- Ag2CdSnSe2S2 (C2, monoclinic): r²SCAN+rVV10 and r²SCAN (remark: signs depend on the cell's orientation) d34 -12.8 pC/N, d36 -13.0 pC/N
- CuAlGeS4 (I-4, tetragonal): r2SCAN meta-GGA (remark: signs depend on the cell's orientation) d14 -1.6 pC/N, d15 2.0 pC/N, d31 1.6 pC/N, d36 -4.6 pC/N
- Cu3VTe3Se (R3m, rhombohedral): r2SCAN meta-GGA (remark: signs depend on the cell's orientation) d15 5.4 pC/N, d22 2.0 pC/N, d31 1.6 pC/N, d33 -4.6 pC/N
- GaPO3Se (P1, triclinic): r2SCAN meta-GGA (remark: signs depend on the cell's orientation) d11 -0.8 pC/N, d12 -0.5 pC/N, d13 -2.1 pC/N, d14 3.0 pC/N, d15 0.5 pC/N, d16 1.7 pC/N
- CaMn2(P2O7)2 (P1, triclinic): r²SCAN+U and HSE06 (remark: signs depend on the cell's orientation) d31 1.3 pC/N, d32 -1.4 pC/N, d33 -5.4 pC/N, d34 -5.8 pC/N, d35 8.5 pC/N, d36 7.3 pC/N
- yttrium polyphosphate (Cc, monoclinic): r2SCAN meta-GGA (remark: signs depend on the cell's orientation) d11 -0.7 pC/N, d12 -2.2 pC/N, d13 -1.3 pC/N, d15 -1.5 pC/N, d24 4.7 pC/N, d26 1.1 pC/N
- Gd3Lu13O24 (C2, monoclinic): r²SCAN and HSE06 (remark: signs depend on the cell's orientation) d34 0.3 pC/N, d36 0.0 pC/N
- KMn(CO3)F (P-6c2, hexagonal): r²SCAN+U and HSE06 (remark: signs depend on the cell's orientation) d22 -3.8 pC/N